DFT results

At the LDA (VWN) level, wolframite-type GaTaO4 shows a calculated minimum vertical band gap of 3.615 eV. At the LMBJ level, FeB2 (space group Pnma) shows a calculated minimum vertical band gap of 0.806 eV. At the HSE06 level, ZrFeRhGa (space group F-43m) shows a calculated minimum vertical band gap of 0.865 eV. According to DD-RSH-CAM, CdGaAsS (space group R3m) has a calculated minimum vertical band gap of 1.541 eV. According to B3PW91, Be3HgTe4 (space group P-43m) (ε_biax = +3% in the (110) plane) has a calculated minimum vertical band gap of 1.957 eV. According to PBEsol, CdPbSSe (space group P3m1) has a calculated minimum vertical band gap of 1.304 eV. At the MN12-L level, Cs2H2FCl3 (space group Fmm2) (uniaxial [100] strain of -1.2%) shows a calculated minimum vertical band gap of 4.227 eV. According to r2SCAN, Ca2AuO2Cl (space group R-3m) has a calculated minimum vertical band gap of 3.323 eV. At the revM06 level, Rb3CdH5 (space group I4/mcm) (ε_biax = +1.6% in the (001) plane) shows a calculated minimum vertical band gap of 5.726 eV. According to B3LYP, BaLuO6Br (space group P312) has a calculated minimum vertical band gap of 3.175 eV. According to HISS, CaB2C2 (space group Pnnm) has a calculated minimum vertical band gap of 1.298 eV. According to HSE06+D3(BJ), WSTe (space group P-3m1) (+2.4% biaxial strain in the (0001) plane) has a calculated minimum vertical band gap of 1.643 eV.